Task: estimate the DFT (r2SCAN) result for a Pd dopant on a Cu site (site 2 of 5) in Co$_3$Cu$_5$Ni$_2$ (space group #156) (dopant: Pd, 5%).
Answer: DOS near E$_F$ (about ±0.4 eV) 0.645 states/eV per atom and largest atomic spin magnetic moment 2.016 μ_B

Task: estimate the hybrid DFT (HSE06) result for a Rb dopant on a Ba site in AsBa$_3$Sr (space group #166) (substitution level 1/21).
Answer: DOS near E$_F$ (about ±0.4 eV) 0.870 states/eV per atom

Q: What does HSE06+D3(BJ) give for an I dopant on a S site in 2H-tantalum disulfide (space group #194) (substitution level 1/16) (remark: doubtful: the cells may differ in a second way, such as a distortion that only some of them made, so their differences needn't come from the stated change)?
A: The DOS near E$_F$ (about ±0.4 eV) is 0.352 states/eV per atom.

Q: What does DFT (r2SCAN) give for a Pb dopant on a Sn site in Mn$_4$Sb$_3$Sn (space group #187) (substitution level 1/4)?
A: The DOS near E$_F$ (about ±0.4 eV) is 0.405 states/eV per atom, the spin polarisation in the vicinity of the Fermi level is 10.41 %, the net spin magnetisation per cell is 57.88 μ_B and the largest atomic spin magnetic moment is 3.959 μ_B.

Task: estimate the optB86b-vdW result for a Ru dopant on a Ti site (15-fold site) in pentatitanium trisilicide (Ti$_5$Si$_3$) (space group #193) (substitution level 1/20).
Answer: DOS near E$_F$ (about ±0.4 eV) 0.773 states/eV per atom

Task: estimate the r2SCAN+rVV10 result for Pd substituting for Au in ZrAuCu (space group P-6m2) (16.7% Pd).
Answer: DOS near E$_F$ (about ±0.4 eV) 0.644 states/eV per atom

Task: estimate the DFT-LDA result for Co$_4$Cu$_9$Ru (space group #187).
Answer: DOS near E$_F$ (about ±0.4 eV) 0.867 states/eV per atom, spin polarisation in the vicinity of the Fermi level -46.19 % and largest atomic spin magnetic moment 1.409 μ_B

Q: What does DFT (r2SCAN) give for In substituting for Pd (4-fold site) in Sr2PtPd3Si4 (space group C222) (1 in 9)?
A: The DOS near E$_F$ (about ±0.4 eV) is 0.421 states/eV per atom.

Task: estimate the HSE12s result for a neutral In vacancy defect (next to 6 As) in As$_2$In$_3$Sb (space group #164) (24-atom supercell).
Answer: DOS near E$_F$ (about ±0.4 eV) 0.415 states/eV per atom

Q: What does r2SCAN+D3(BJ)-ATM+SOC give for a neutral Pd-on-Mg antisite in MgZrPd2 (space group P4/mmm) (32-atom cell)?
A: The DOS near E$_F$ (about ±0.4 eV) is 0.645 states/eV per atom.

Task: estimate the DFT (PBEsol) result for a neutral Al vacancy (next to 8 Al and 4 Ta) in Ta2CuAl5 (space group P4/mmm) (32-atom cell).
Answer: DOS near E$_F$ (about ±0.4 eV) 0.724 states/eV per atom

Task: estimate the hybrid DFT (HSE06) result for Pd$_{14}$SnZr (space group #123).
Answer: DOS near E$_F$ (about ±0.4 eV) 0.608 states/eV per atom

Task: estimate the DFT (r2SCAN) result for the Ru_Cu⁰ defect in Ru2PtCuAl2 (space group Cmmm, orthorhombic) (24-site supercell).
Answer: DOS near E$_F$ (about ±0.4 eV) 0.695 states/eV per atom

Q: What does DFT (PBEsol) give for Hf substituting for K in KAg2 (space group P63/mmc) (1 in 12)?
A: The DOS near E$_F$ (about ±0.4 eV) is 0.376 states/eV per atom.

Q: What does DFT (r2SCAN) give for a neutral Cr vacancy (next to 2 Cr and 6 V) in V3Cr5 (space group Im-3m) (32-atom cell)?
A: The DOS near E$_F$ (about ±0.4 eV) is 0.860 states/eV per atom.

Task: estimate the DFT (r2SCAN) result for HfS$_6$VZr (space group #146).
Answer: DOS near E$_F$ (about ±0.4 eV) 0.346 states/eV per atom, spin polarisation in the vicinity of the Fermi level 84.50 % and largest atomic spin magnetic moment 1.179 μ_B

Task: estimate the r2SCAN+rVV10 result for a neutral Fe vacancy defect in FeSi$_2$Zr$_2$ (space group #12) (30-atom supercell).
Answer: DOS near E$_F$ (about ±0.4 eV) 0.568 states/eV per atom

Task: estimate the DFT (r2SCAN) result for Cu$_2$InSSe$_2$ (space group #9).
Answer: DOS near E$_F$ (about ±0.4 eV) 0.480 states/eV per atom

Q: What does hybrid DFT (HSE06) give for Ca2RhPdSn4 (space group Amm2)?
A: The DOS near E$_F$ (about ±0.4 eV) is 0.313 states/eV per atom.

Q: What does DFT (r2SCAN) give for a Mg dopant on an In site (next to 2 Ga and 10 In) in GaIn$_6$ (space group #12) (substitution level 1/24)?
A: The DOS near E$_F$ (about ±0.4 eV) is 0.366 states/eV per atom.

Task: estimate the DFT-LDA result for ordered Ta$_{0.75}$Nb$_{0.25}$S$_2$ (space group #160) (remark: doubtful: the cells may differ in a second way, such as a distortion that only some of them made, so their differences needn't come from the stated change).
Answer: DOS near E$_F$ (about ±0.4 eV) 0.635 states/eV per atom

Q: What does DFT (r2SCAN) give for BaGe$_2$Rh$_3$ (space group #74)?
A: The DOS near E$_F$ (about ±0.4 eV) is 0.389 states/eV per atom.

Q: What does hybrid DFT (HSE06) give for MgZnLa2Sn2 (space group Immm)?
A: The DOS near E$_F$ (about ±0.4 eV) is 0.394 states/eV per atom, the G$_{VRH}$ is 36.55 GPa, the E$_{VRH}$ is 89.91 GPa, the ΔE$_{mix}$ vs. I4/mmm MgLaSn and I4/mmm ZnLaSn is -0.965 meV atom⁻¹, the Hill-averaged Poisson ratio is 0.230 and the v$_L$ (polycrystal) is 4.146 km/s.

Q: What does r2SCAN+D3(BJ) give for MoS$_8$TaV$_2$ (space group #25)?
A: The DOS near E$_F$ (about ±0.4 eV) is 0.323 states/eV per atom, the spin polarisation in the vicinity of the Fermi level is -10.06 % and the largest atomic spin magnetic moment is 0.993 μ_B.